Relaxed structures from a DFT study of B on Si's site next to Mg on Si's site in SiC (P63mc)

They can include metastable forms and reference structures, such as a clean host or a free molecule. Learned potentials proposed many of the starting structures, and made any amorphous part.

A periodic cell (BC200MgSi198, net moment 3 μB), relaxed in r2SCAN:
400
Lattice="15.3893 0 0 -7.6947 13.3275 0 0 0 20.1545" pbc="T T T"
Si -0.001 -0.001 -0.001
Si 3.077 -0.001 -0.002
Si 6.155 -0.001 0
Si 9.234 0 0
Si 12.311 -0.001 -0.002
Si -1.54 2.665 0
Si 1.539 2.665 0
Si 4.616 2.665 0
Si 7.695 2.666 0
Si 10.772 2.666 0
Si -3.079 5.331 0
Si -0.001 5.331 0
Si 3.078 5.332 -0.001
Si 6.156 5.332 -0.001
Si 9.233 5.332 -0.001
Si -4.618 7.996 -0.001
Si -1.54 7.996 0
Si 1.539 7.997 0
Si 4.617 7.997 -0.001
Si -6.157 10.662 -0.002
Si -3.079 10.662 -0.001
Si -0.001 10.662 -0.001
Si 3.078 10.662 -0.001
C -0.001 -0.001 1.888
C 3.077 -0.001 1.889
C 6.154 -0.001 1.89
C 9.233 0 1.889
C 12.311 0 1.888
C -1.54 2.665 1.889
C 1.539 2.664 1.891
C 4.615 2.665 1.891
C 7.694 2.665 1.889
C 10.772 2.665 1.889
C -3.079 5.331 1.889
C -0.001 5.331 1.889
C 3.077 5.332 1.888
C 6.155 5.331 1.889
C 9.233 5.331 1.889
C -1.54 7.996 1.889
C 1.538 7.997 1.889
C 4.616 7.997 1.889
C 7.694 7.995 1.886
C 10.771 7.995 1.888
C -3.079 10.662 1.889
C -0.001 10.661 1.888
C 3.077 10.662 1.889
C 6.154 10.662 1.886
C 9.232 10.661 1.888
Si -0.002 1.775 2.52
Si 3.077 1.773 2.522
Si 6.155 1.777 2.519
Si 9.233 1.777 2.519
Si 12.311 1.776 2.519
Si -1.54 4.442 2.52
Si 1.538 4.443 2.517
Si 4.616 4.443 2.518
Si 7.694 4.443 2.52
Si 10.772 4.442 2.52
Si -3.08 7.108 2.521
Si -0.001 7.108 2.519
Si 3.078 7.109 2.519
Si 6.155 7.109 2.52
Si 9.232 7.108 2.52
Si -4.618 9.771 2.518
Si -1.54 9.773 2.519
Si 1.538 9.774 2.52
Si 4.616 9.774 2.52
Si 7.691 9.772 2.516
Si -6.156 12.438 2.519
Si -3.081 12.438 2.521
Si 0 12.438 2.518
Si 3.077 12.438 2.519
Si 6.154 12.437 2.518
C -0.001 1.774 4.416
C 3.077 1.771 4.422
C 6.155 1.776 4.414
C 9.232 1.777 4.415
C 12.311 1.776 4.415
C -1.54 4.442 4.416
C 1.539 4.444 4.411
C 4.616 4.444 4.413
C 7.694 4.442 4.415
C 10.771 4.442 4.415
C -3.08 7.108 4.417
C -0.001 7.108 4.414
C 3.077 7.109 4.415
C 6.155 7.109 4.416
C 9.232 7.108 4.416
C -4.619 9.771 4.411
C -1.54 9.773 4.415
C 1.538 9.774 4.416
C 4.616 9.774 4.417
C 7.689 9.77 4.407
C -6.157 12.437 4.415
C -3.081 12.437 4.42
C 0 12.437 4.413
C 3.077 12.438 4.414
C 6.153 12.436 4.412
Si 9.233 -0.001 5.037
Si 1.537 2.668 5.031
Si 4.616 2.668 5.033
Si 7.694 2.665 5.038
Si 10.772 2.665 5.038
Si 13.85 2.664 5.039
Si -0.001 5.332 5.036
Si 3.077 5.333 5.037
Si 6.155 5.333 5.038
Si 9.233 5.331 5.039
Si 12.31 5.331 5.039
Si -1.54 7.995 5.038
Si 1.538 7.997 5.038
Si 4.617 7.998 5.039
Si 7.695 7.998 5.043
Si 10.768 7.997 5.044
Si -3.082 10.658 5.038
Si -0.002 10.661 5.039
Si 3.078 10.662 5.04
Si 6.157 10.661 5.044
Si 9.225 10.656 5.027
Si -1.539 13.325 5.033
Si 4.616 13.326 5.037
Si 7.691 13.32 5.037
Si -4.621 13.319 5.052
C 9.234 -0.001 6.926
C -1.539 2.663 6.929
C 1.538 2.676 6.915
C 4.615 2.673 6.918
C 7.693 2.665 6.929
C 10.772 2.665 6.928
C 0 5.333 6.925
C 3.078 5.334 6.927
C 6.156 5.334 6.927
C 9.232 5.331 6.927
C 12.31 5.331 6.929
C -1.538 7.994 6.926
C 1.538 7.998 6.928
C 4.616 7.998 6.928
C 7.696 7.999 6.931
C 10.767 7.999 6.934
C 9.216 10.649 6.896
C -3.082 10.655 6.926
C -0.004 10.662 6.93
C 3.077 10.663 6.929
C 6.159 10.662 6.934
C -1.535 13.322 6.918
C 4.615 13.325 6.925
C 7.686 13.312 6.923
C -4.623 13.312 6.974
Si 1.51 0.903 7.544
Si 4.634 0.9 7.552
Si 7.696 0.888 7.556
Si 10.773 0.888 7.556
Si 13.85 0.882 7.557
Si -0.003 3.558 7.555
Si 3.077 3.558 7.553
Si 6.157 3.56 7.557
Si 9.233 3.556 7.558
Si 12.31 3.554 7.558
Si -1.54 6.219 7.557
Si 1.538 6.222 7.557
Si 4.618 6.223 7.558
Si 7.697 6.226 7.559
Si 10.769 6.223 7.56
Si -3.079 8.877 7.56
Si -0.002 8.884 7.558
Si 3.078 8.886 7.559
Si 6.157 8.886 7.563
Si 9.229 8.901 7.586
Si -4.651 11.491 7.565
Si -1.549 11.547 7.557
Si 1.538 11.55 7.559
Si 4.622 11.548 7.561
Si 7.712 11.532 7.592
C 1.348 0.998 9.39
C 4.779 0.985 9.401
C -4.754 11.202 9.424
C 7.716 0.889 9.453
C 10.775 0.889 9.452
C 13.839 0.877 9.451
C -0.014 3.577 9.452
C 3.077 3.561 9.452
C 6.171 3.582 9.454
C 9.236 3.557 9.454
C 12.311 3.554 9.454
C -1.54 6.218 9.452
C 1.539 6.225 9.454
C 4.617 6.226 9.454
C 7.706 6.239 9.453
C 10.767 6.23 9.454
C -3.065 8.854 9.454
C 0.001 8.884 9.455
C 3.079 8.886 9.454
C 6.154 8.885 9.456
C 9.231 8.965 9.482
C -1.566 11.547 9.455
C 1.537 11.548 9.455
C 4.631 11.546 9.455
C 7.789 11.488 9.491
Mg -4.65 13.238 10.016
Si 1.529 2.693 10.086
Si 4.624 2.69 10.084
Si 7.698 2.67 10.078
Si 10.773 2.666 10.078
Si 13.851 2.66 10.077
Si -3.083 5.337 10.077
Si -0.001 5.344 10.081
Si 3.079 5.34 10.078
Si 9.234 5.338 10.076
Si 6.163 5.356 10.081
Si -1.531 7.989 10.082
Si 1.542 8.001 10.078
Si 4.62 8.003 10.078
Si 7.708 8.033 10.08
Si 10.75 8.022 10.076
Si -3.101 10.621 10.091
B 9.209 10.65 10.101
Si -0.008 10.659 10.078
Si 3.086 10.66 10.077
Si 6.197 10.661 10.076
Si -1.522 13.32 10.087
Si 1.549 13.32 10.082
Si 4.613 13.314 10.082
Si 7.687 13.27 10.085
C 9.229 10.656 11.854
C 6.163 -0.001 11.973
C 9.237 -0.001 11.969
C -1.537 2.664 11.966
C 1.538 2.672 11.971
C 4.619 2.673 11.972
C 7.695 2.666 11.967
C 10.773 2.666 11.966
C -3.078 5.332 11.966
C 0 5.334 11.969
C 3.078 5.334 11.968
C 6.158 5.338 11.968
C 9.234 5.332 11.966
C -4.617 7.997 11.964
C -1.536 7.994 11.969
C 1.54 7.998 11.968
C 4.617 7.998 11.967
C 7.694 7.998 11.966
C -3.076 10.656 11.972
C -0.001 10.662 11.968
C 3.079 10.662 11.967
C 6.156 10.661 11.966
C 4.615 13.326 11.968
C 7.69 13.325 11.97
C 3.079 -0.001 12.165
Si 0 1.773 12.596
Si 3.078 1.797 12.611
Si 6.158 1.779 12.6
Si 9.235 1.777 12.598
Si 12.312 1.776 12.596
Si -1.539 4.443 12.595
Si 1.539 4.449 12.601
Si 7.696 4.446 12.597
Si 10.772 4.444 12.596
Si 4.62 4.451 12.6
Si -3.081 7.111 12.594
Si 0.001 7.11 12.601
Si 3.08 7.112 12.598
Si 6.159 7.116 12.597
Si 9.233 7.112 12.592
Si -4.646 9.784 12.563
Si -1.539 9.769 12.6
Si 1.541 9.774 12.597
Si 4.622 9.775 12.595
Si 7.716 9.785 12.564
Si -6.177 12.395 12.571
Si -3.058 12.425 12.61
Si 0.006 12.437 12.602
Si 3.08 12.437 12.6
Si 6.153 12.433 12.597
C 0.001 1.777 14.493
C 3.079 1.789 14.513
C 6.156 1.778 14.496
C 9.234 1.777 14.493
C 12.312 1.777 14.492
C -1.539 4.443 14.492
C 1.539 4.446 14.495
C 4.619 4.447 14.495
C 7.695 4.444 14.493
C 10.773 4.443 14.492
C -3.078 7.109 14.491
C 0.001 7.109 14.495
C 3.078 7.11 14.494
C 6.156 7.111 14.493
C 9.234 7.108 14.489
C -4.623 9.776 14.477
C -1.538 9.771 14.494
C 1.539 9.774 14.493
C 4.618 9.774 14.492
C 7.699 9.776 14.477
C -6.161 12.429 14.493
C -3.067 12.434 14.512
C 0.004 12.439 14.496
C 3.078 12.439 14.495
C 6.153 12.439 14.492
Si 6.163 0.001 15.122
Si 9.236 0 15.118
Si 12.312 0 15.116
Si -1.539 2.666 15.115
Si 1.535 2.671 15.121
Si 4.621 2.672 15.122
Si 7.696 2.668 15.117
Si 10.773 2.667 15.115
Si -3.078 5.332 15.114
Si -0.001 5.333 15.117
Si 3.079 5.334 15.118
Si 6.158 5.335 15.116
Si 9.234 5.333 15.114
Si -4.619 8 15.107
Si -1.54 7.995 15.116
Si 1.54 7.998 15.117
Si 4.618 7.998 15.115
Si 7.697 8.002 15.107
Si -3.081 10.653 15.113
Si 0.001 10.661 15.117
Si 3.08 10.662 15.116
Si 6.161 10.66 15.108
Si 9.232 10.655 15.112
Si -4.619 13.325 15.107
Si 7.692 13.326 15.111
C 0.001 0 17.003
C 3.077 0 17.002
C 6.157 0.001 17.009
C 9.234 0.001 17.006
C 12.312 0 17.005
C -1.539 2.666 17.005
C 1.538 2.667 17.009
C 4.618 2.667 17.01
C 7.695 2.666 17.006
C 10.773 2.666 17.005
C -3.078 5.331 17.004
C -0.001 5.331 17.006
C 3.078 5.332 17.007
C 6.156 5.332 17.005
C 9.234 5.332 17.004
C -4.617 7.998 17
C -1.539 7.996 17.006
C 1.539 7.997 17.006
C 4.617 7.997 17.005
C 7.695 7.998 17
C -6.156 10.662 17.004
C -3.079 10.66 17.004
C 0 10.662 17.006
C 3.078 10.662 17.005
C 6.157 10.662 17.001
Si 1.539 0.888 17.634
Si 4.616 0.888 17.635
Si 7.696 0.89 17.638
Si 10.773 0.889 17.636
Si 13.85 0.889 17.634
Si -0.002 3.555 17.637
Si 3.078 3.555 17.637
Si 6.157 3.556 17.638
Si 9.234 3.555 17.635
Si 12.311 3.555 17.635
Si -1.54 6.22 17.636
Si 1.539 6.22 17.636
Si 4.617 6.221 17.636
Si 7.695 6.222 17.633
Si 10.772 6.221 17.633
Si -3.079 8.883 17.635
Si 0 8.885 17.636
Si 3.078 8.885 17.636
Si 6.157 8.885 17.633
Si 9.234 8.884 17.633
Si -1.54 11.549 17.635
Si 4.618 11.55 17.633
Si 7.695 11.55 17.633
Si -4.618 11.55 17.633
Si 1.539 11.55 17.636
C 1.539 0.888 19.531
C 4.616 0.888 19.531
C 7.694 0.889 19.533
C 10.772 0.889 19.531
C 13.85 0.888 19.53
C -0.001 3.554 19.533
C 3.077 3.554 19.533
C 6.155 3.554 19.533
C 9.233 3.554 19.531
C 12.311 3.554 19.531
C -1.54 6.219 19.531
C 1.538 6.22 19.532
C 4.617 6.22 19.531
C 7.695 6.22 19.529
C 10.772 6.22 19.529
C -3.079 8.885 19.531
C -0.001 8.885 19.531
C 3.078 8.885 19.531
C 6.156 8.885 19.529
C 9.233 8.885 19.529
C -4.617 11.55 19.53
C -1.54 11.55 19.531
C 1.539 11.55 19.531
C 4.616 11.55 19.529
C 7.694 11.55 19.529
Si 7.694 7.996 20.152
Si 6.155 10.662 20.152

A periodic cell (BC200MgSi198, charge -1, net moment 2 μB), relaxed in r2SCAN:
400
Lattice="15.3893 0 0 -7.6947 13.3275 0 0 0 20.1545" pbc="T T T"
Si -0.002 0 0
Si 3.077 0 -0.001
Si 6.155 0 -0.001
Si 9.234 0 0
Si 12.311 0 -0.001
Si -1.539 2.665 -0.001
Si 1.538 2.665 0
Si 4.616 2.665 -0.001
Si 7.695 2.666 -0.001
Si 10.772 2.666 -0.001
Si -3.079 5.331 0
Si -0.001 5.331 -0.001
Si 3.078 5.331 -0.001
Si 6.156 5.331 -0.001
Si 9.233 5.331 -0.001
Si -4.618 7.997 -0.001
Si -1.54 7.997 0
Si 1.539 7.997 -0.002
Si 4.617 7.997 -0.001
Si -6.157 10.663 -0.002
Si -3.079 10.662 -0.002
Si -0.001 10.662 0
Si 3.078 10.663 -0.001
Si 6.155 10.663 -0.002
C -0.002 0.001 1.889
C 3.077 0 1.889
C 6.155 0 1.889
C 9.234 0 1.889
C 12.311 0 1.889
C -1.539 2.665 1.89
C 1.538 2.665 1.89
C 4.616 2.666 1.888
C 7.695 2.666 1.888
C 10.772 2.666 1.889
C -3.078 5.331 1.89
C 0 5.33 1.888
C 3.078 5.331 1.889
C 6.155 5.331 1.889
C 9.233 5.331 1.888
C -4.618 7.997 1.888
C -1.539 7.997 1.89
C 1.54 7.996 1.886
C 4.617 7.997 1.889
C 7.693 7.996 1.886
C -6.157 10.662 1.888
C -3.079 10.662 1.887
C -0.001 10.662 1.89
C 3.079 10.662 1.888
C 6.154 10.663 1.887
Si -0.001 1.776 2.522
Si 3.077 1.777 2.52
Si 6.155 1.778 2.518
Si 9.233 1.777 2.52
Si 12.311 1.777 2.521
Si -1.539 4.442 2.521
Si 1.539 4.442 2.52
Si 4.617 4.442 2.52
Si 7.694 4.443 2.52
Si 10.772 4.443 2.52
Si -3.079 7.108 2.52
Si 0.001 7.108 2.517
Si 3.079 7.108 2.519
Si 6.156 7.108 2.521
Si 9.232 7.108 2.518
Si -4.617 9.774 2.519
Si -1.542 9.775 2.522
Si 1.54 9.773 2.517
Si 4.618 9.774 2.521
Si 7.692 9.772 2.517
Si -6.158 12.44 2.519
Si -3.08 12.438 2.521
Si 0 12.439 2.519
Si 3.078 12.439 2.52
Si 6.156 12.439 2.521
C 0 1.775 4.418
C 3.077 1.777 4.414
C 6.155 1.78 4.41
C 9.233 1.777 4.415
C 12.311 1.777 4.416
C -1.539 4.443 4.416
C 1.54 4.442 4.414
C 4.618 4.442 4.416
C 7.694 4.443 4.414
C 10.772 4.443 4.415
C -3.08 7.109 4.414
C 0.004 7.107 4.409
C 3.08 7.107 4.414
C 6.157 7.108 4.417
C 9.23 7.107 4.411
C -4.618 9.774 4.412
C -1.543 9.776 4.418
C 1.542 9.772 4.409
C 4.619 9.773 4.416
C 7.69 9.77 4.407
C -6.158 12.439 4.411
C -3.08 12.438 4.417
C 0 12.439 4.412
C 3.078 12.439 4.415
C 6.156 12.438 4.416
Si 3.075 -0.001 5.04
Si 6.154 0.003 5.033
Si 9.233 -0.001 5.04
Si 12.312 -0.001 5.041
Si -1.539 2.665 5.041
Si 1.539 2.665 5.04
Si 4.617 2.664 5.04
Si 7.694 2.666 5.038
Si 10.772 2.666 5.04
Si -3.079 5.333 5.04
Si 0.001 5.331 5.038
Si 3.079 5.331 5.04
Si 6.157 5.331 5.041
Si 9.233 5.332 5.039
Si -1.535 7.995 5.03
Si 1.542 7.996 5.037
Si 4.619 7.997 5.041
Si 7.696 7.999 5.046
Si 10.765 7.999 5.037
Si 0.004 10.659 5.033
Si 3.08 10.661 5.039
Si 6.159 10.662 5.045
Si 9.226 10.658 5.029
Si 7.695 13.324 5.046
Si -3.086 10.664 5.052
C 3.072 0 6.924
C 6.154 0.009 6.911
C 9.233 -0.001 6.928
C 12.312 0 6.928
C -1.539 2.665 6.93
C 1.539 2.667 6.927
C 4.616 2.662 6.93
C 7.695 2.667 6.926
C 10.773 2.666 6.928
C -3.079 5.334 6.93
C 0.003 5.33 6.925
C 3.08 5.33 6.928
C 6.158 5.331 6.93
C 9.232 5.332 6.926
C -1.527 7.991 6.909
C 1.544 7.995 6.926
C 4.619 7.996 6.928
C 7.698 8.001 6.935
C 10.756 7.998 6.919
C 0.01 10.655 6.91
C 3.083 10.661 6.927
C 6.161 10.662 6.932
C 9.216 10.653 6.895
C 7.696 13.322 6.934
C -3.089 10.666 6.964
Si -3.076 8.856 7.541
Si 1.535 0.89 7.563
Si 4.612 0.879 7.558
Si 7.693 0.889 7.559
Si 10.773 0.888 7.56
Si 13.854 0.884 7.562
Si 0.001 3.554 7.558
Si 3.078 3.553 7.56
Si 6.155 3.553 7.56
Si 9.233 3.557 7.558
Si 12.311 3.555 7.56
Si -1.535 6.219 7.557
Si 1.542 6.219 7.559
Si 4.619 6.22 7.56
Si 7.697 6.226 7.563
Si 10.768 6.227 7.559
Si 0.003 8.885 7.552
Si 3.082 8.885 7.559
Si 6.159 8.887 7.565
Si 9.231 8.911 7.595
Si -4.677 11.547 7.567
Si 1.543 11.548 7.56
Si 4.625 11.549 7.561
Si 7.711 11.538 7.59
Si -1.513 11.562 7.557
C -3.077 8.667 9.374
C 0.006 8.884 9.449
C -4.984 11.603 9.418
C -1.383 11.636 9.379
C 1.522 0.913 9.455
C 4.602 0.866 9.454
C 7.705 0.909 9.454
C 10.777 0.89 9.454
C 13.857 0.88 9.455
C 0 3.554 9.453
C 3.079 3.555 9.455
C 6.153 3.554 9.456
C 9.236 3.56 9.453
C 12.312 3.556 9.455
C -1.524 6.198 9.452
C 1.544 6.218 9.454
C 4.619 6.221 9.455
C 7.699 6.236 9.456
C 10.759 6.222 9.453
C 3.084 8.883 9.454
C 6.156 8.884 9.457
C 9.227 8.999 9.492
C 1.573 11.548 9.454
C 7.764 11.509 9.484
C 4.642 11.55 9.454
Si 6.159 -0.001 10.079
Si 9.236 -0.001 10.077
Si -1.536 2.66 10.077
Si 1.538 2.674 10.082
Si 4.612 2.655 10.078
Si 7.694 2.675 10.082
Si 10.774 2.667 10.078
Si -3.081 5.339 10.078
Si 0.01 5.326 10.081
Si 3.083 5.332 10.078
Si 6.159 5.339 10.078
Si 9.224 5.338 10.083
Si -1.524 7.983 10.085
Si 1.544 7.998 10.077
Si 4.624 7.998 10.078
Si 7.718 8.036 10.078
Si 10.726 8.032 10.091
Mg -3.145 10.683 10.058
Si 0.011 10.668 10.075
Si 3.101 10.66 10.08
Si 6.197 10.658 10.081
B 9.219 10.651 10.106
Si -4.658 13.32 10.095
Si 4.624 13.325 10.077
Si 7.708 13.295 10.078
C 9.23 10.661 11.859
C 0 0.001 11.966
C 3.075 0.001 11.975
C 6.153 -0.001 11.97
C 9.233 0 11.967
C 12.312 0 11.966
C -1.538 2.666 11.966
C 1.539 2.669 11.97
C 4.615 2.663 11.968
C 7.694 2.668 11.97
C 10.772 2.667 11.967
C -3.079 5.335 11.967
C 0.002 5.332 11.969
C 3.079 5.332 11.968
C 6.156 5.332 11.967
C 9.232 5.333 11.97
C -4.62 8.001 11.974
C -1.538 7.999 11.971
C 1.54 7.997 11.967
C 4.618 7.997 11.967
C 7.694 7.998 11.968
C -0.002 10.661 11.968
C 3.082 10.661 11.968
C 6.157 10.661 11.968
C -3.09 10.663 12.127
Si 0.002 1.772 12.594
Si 3.075 1.771 12.599
Si 6.154 1.771 12.597
Si 9.233 1.776 12.596
Si 12.312 1.777 12.595
Si -1.54 4.444 12.595
Si 1.54 4.443 12.6
Si 4.618 4.441 12.595
Si 7.694 4.445 12.599
Si 10.772 4.446 12.595
Si -3.083 7.118 12.594
Si -0.002 7.112 12.599
Si 3.079 7.11 12.596
Si 6.16 7.113 12.594
Si 9.233 7.116 12.597
Si -4.633 9.799 12.587
Si -1.562 9.787 12.609
Si 1.535 9.777 12.595
Si 4.624 9.775 12.596
Si 7.723 9.79 12.565
Si -6.157 12.406 12.564
Si -3.084 12.421 12.614
Si -0.005 12.436 12.595
Si 3.078 12.439 12.595
Si 6.16 12.437 12.592
C 0 1.777 14.492
C 3.075 1.78 14.495
C 6.156 1.78 14.495
C 9.233 1.777 14.493
C 12.311 1.778 14.492
C -1.54 4.444 14.492
C 1.539 4.444 14.495
C 4.617 4.443 14.493
C 7.694 4.443 14.495
C 10.772 4.443 14.493
C -3.079 7.112 14.495
C 0.001 7.107 14.495
C 3.078 7.108 14.493
C 6.155 7.109 14.492
C 9.231 7.105 14.494
C -4.642 9.768 14.506
C -1.526 9.766 14.514
C 1.541 9.774 14.494
C 4.618 9.774 14.493
C 7.697 9.777 14.48
C -6.156 12.431 14.481
C -0.002 12.439 14.496
C 3.077 12.44 14.492
C 6.155 12.44 14.49
C -3.079 12.459 14.516
Si 3.074 -0.001 15.115
Si 6.152 0.002 15.122
Si 12.312 -0.001 15.112
Si -1.538 2.665 15.113
Si 1.538 2.665 15.115
Si 4.615 2.665 15.115
Si 7.694 2.666 15.115
Si 10.772 2.666 15.114
Si -3.079 5.336 15.113
Si -0.001 5.332 15.115
Si 3.078 5.332 15.115
Si 6.155 5.333 15.114
Si 9.233 5.333 15.114
Si -1.538 7.999 15.12
Si 1.539 7.998 15.114
Si 4.618 7.998 15.113
Si 7.696 8.003 15.107
Si 10.766 8.002 15.116
Si -3.085 10.661 15.097
Si -0.001 10.659 15.12
Si 3.079 10.662 15.113
Si 6.161 10.661 15.106
Si 9.229 10.66 15.117
Si -7.69 13.323 15.106
Si 1.536 13.326 15.114
C -0.001 0 17.002
C 3.072 0.001 17.009
C 6.158 0.002 17.012
C 9.234 0.001 17.006
C 12.311 0.001 17.004
C -1.54 2.666 17.004
C 1.537 2.666 17.006
C 4.616 2.666 17.006
C 7.695 2.666 17.006
C 10.772 2.666 17.005
C -3.078 5.331 17.006
C -0.001 5.331 17.006
C 3.078 5.331 17.005
C 6.155 5.331 17.005
C 9.233 5.331 17.006
C -1.54 7.994 17.012
C 1.538 7.997 17.006
C 4.616 7.997 17.005
C 7.694 7.998 17.002
C 10.771 7.995 17.009
C -3.08 10.662 17.002
C 0.002 10.664 17.011
C 3.078 10.663 17.005
C 6.156 10.663 17.001
C 9.229 10.664 17.011
Si 1.537 0.888 17.635
Si 4.614 0.887 17.634
Si 7.695 0.888 17.637
Si 10.773 0.889 17.634
Si 13.851 0.888 17.632
Si -0.001 3.554 17.634
Si 3.077 3.554 17.634
Si 6.155 3.554 17.634
Si 9.233 3.555 17.634
Si 12.311 3.555 17.634
Si -1.54 6.22 17.637
Si 1.538 6.22 17.634
Si 4.617 6.22 17.634
Si 7.694 6.222 17.632
Si 10.772 6.221 17.635
Si -3.08 8.887 17.633
Si -0.001 8.886 17.636
Si 3.078 8.886 17.634
Si 6.156 8.887 17.632
Si 9.233 8.887 17.634
Si -4.618 11.55 17.633
Si -1.542 11.549 17.633
Si 1.539 11.551 17.637
Si 4.618 11.55 17.632
Si 7.694 11.552 17.635
C 1.537 0.889 19.533
C 4.616 0.889 19.532
C 7.695 0.889 19.534
C 10.773 0.889 19.531
C 13.85 0.889 19.53
C -0.001 3.554 19.531
C 3.077 3.554 19.531
C 6.155 3.554 19.531
C 9.234 3.554 19.531
C 12.311 3.554 19.531
C -1.54 6.219 19.534
C 1.538 6.219 19.531
C 4.616 6.22 19.531
C 7.694 6.22 19.529
C 10.772 6.219 19.532
C -3.079 8.885 19.532
C 0 8.885 19.533
C 3.078 8.885 19.531
C 6.155 8.886 19.529
C 9.232 8.885 19.531
C -4.618 11.551 19.531
C -1.54 11.55 19.532
C 1.539 11.551 19.533
C 4.617 11.551 19.529
C 7.693 11.552 19.532
Si 7.694 7.997 20.152
